| Crystal | Symmetry | Case | Method | Remark | Result |
|---|---|---|---|---|---|
| Sn₃SeTe₂ | P-3m1 | - | r2SCAN | - | lowest ω_opt(Γ) (< 0 if imaginary) -48.32 1/cm |
| PtPdCd₄ | P4/mmm | - | PET-OMat-S (machine-learned potential) | - | lowest ω_opt(Γ) (< 0 if imaginary) 48.64 1/cm |
| CoPtNiGa | P4/nmm | - | PBEsol | - | lowest ω_opt(Γ) (< 0 if imaginary) 78.46 1/cm |
| Sn₅Se₇ | C2/m | - | PET-OMat-S (machine-learned potential) | - | lowest ω_opt(Γ) (< 0 if imaginary) 15.24 1/cm |
| Ag2Ir5 | I4/mmm | - | PBEsol | - | lowest ω_opt(Γ) (< 0 if imaginary) 61.60 1/cm |
| RuCoPtPd | Pmmm | - | PET-OMat-S (machine-learned potential) | - | lowest ω_opt(Γ) (< 0 if imaginary) 113.1 1/cm |
| Ca₂MgRh₂ | Immm | - | PET-OMat-S (machine-learned potential) | - | lowest ω_opt(Γ) (< 0 if imaginary) 71.67 1/cm |
| ScPtNiCu | Pmmm | - | PET-OMat-S (machine-learned potential) | - | lowest ω_opt(Γ) (< 0 if imaginary) 142.8 1/cm |
| HgFeRh₄Al₂ | P4/mmm | - | MACE-MPA-0 (machine-learned potential) | - | lowest ω_opt(Γ) (< 0 if imaginary) 97.29 1/cm |
| Pb₂Hg₆Se₄Te₃S | Fmm2 | - | PET-OMat-S (machine-learned potential) | - | lowest ω_opt(Γ) (< 0 if imaginary) 11.15 1/cm |
| CoNi₅ | Cmmm | - | SevenNet-l3i5 (machine-learned potential) | - | lowest ω_opt(Γ) (< 0 if imaginary) 181.7 1/cm |
| magnesium metagermanate | P2₁/m | - | rev-vdW-DF2 | - | lowest ω_opt(Γ) (< 0 if imaginary) 83.36 1/cm |
| Cs2WO3 | P-62c | - | PET-OMAD-S (machine-learned potential) | - | lowest ω_opt(Γ) (< 0 if imaginary) -34.57 1/cm |
| V₃NbCo₂ | P4/mmm | - | SevenNet-l3i5 (machine-learned potential) | - | lowest ω_opt(Γ) (< 0 if imaginary) 99.00 1/cm |
| Li2NbVS4 | P-6m2 | - | r2SCAN | - | lowest ω_opt(Γ) (< 0 if imaginary) 65.40 1/cm |
| MgHgZnS₃ | Imm2 | - | SevenNet-l3i5+D3(BJ) (machine-learned potential) | - | lowest ω_opt(Γ) (< 0 if imaginary) 34.78 1/cm |
| CoNi₃Cu₄ | Cmm2 | - | MACE-MPA-0 (machine-learned potential) | - | lowest ω_opt(Γ) (< 0 if imaginary) 118.2 1/cm |
| Mn4SiC2As | P-6m2 | - | PET-OMat-S (machine-learned potential) | not the ground state | lowest ω_opt(Γ) (< 0 if imaginary) 58.62 1/cm |
| Ru₄NiSi₅ | C2/m | - | SevenNet-l3i5 (machine-learned potential) | - | lowest ω_opt(Γ) (< 0 if imaginary) 24.95 1/cm |
| WMo₂S₂Se₄ | Cm | - | PET-OMAD-S+D3(BJ) (machine-learned potential) | - | lowest ω_opt(Γ) (< 0 if imaginary) 98.02 1/cm |
| Au6CdAs | Pmm2 | - | r2SCAN | - | lowest ω_opt(Γ) (< 0 if imaginary) -65.00 1/cm |
| Ca₂TaCo₄Si₃ | P-4m2 | - | SevenNet-0 (machine-learned potential) | - | lowest ω_opt(Γ) (< 0 if imaginary) 73.28 1/cm |
| germanium carbide | P3m1 | at 20 GPa | GFN1-xTB (tight binding) | - | lowest ω_opt(Γ) (< 0 if imaginary) 86.18 1/cm |
| Pd₅P | C2/m | - | MACE-MPA-0 (machine-learned potential) | - | lowest ω_opt(Γ) (< 0 if imaginary) 62.36 1/cm |
| Co4Cu3 | R-3m | - | EAM (force field) | - | lowest ω_opt(Γ) (< 0 if imaginary) 49.99 1/cm |
| Cs₂YScS₄ | P-3m1 | - | SevenNet-l3i5 (machine-learned potential) | - | lowest ω_opt(Γ) (< 0 if imaginary) 42.38 1/cm |
| C₁₃H₁₆Ru | P-1 | at 2 GPa | rVV10 | - | lowest ω_opt(Γ) (< 0 if imaginary) 50.19 1/cm |
| LiAc₂OsSe₆ | Fm-3m | - | LDA | - | lowest ω_opt(Γ) (< 0 if imaginary) -80.53 1/cm |
| WGaF₆ | F-43m | - | PET-MAD-S 1.6 (machine-learned potential) | - | lowest ω_opt(Γ) (< 0 if imaginary) -51.64 1/cm |
| Li₂ZnBr₂I₂ | P1 | - | r2SCAN | - | lowest ω_opt(Γ) (< 0 if imaginary) 48.67 1/cm; mean high-frequency relative permittivity 3.213; long-wavelength refractive index n∞ averaged over polarisation directions 1.793 |
| Lu₅IrIn₄ | P4/mmm | - | PET-OMat-S (machine-learned potential) | - | lowest ω_opt(Γ) (< 0 if imaginary) 32.74 1/cm |
| K₃BBi₂ | C2/c | - | PET-MAD-S 1.6 (machine-learned potential) | - | lowest ω_opt(Γ) (< 0 if imaginary) 33.18 1/cm |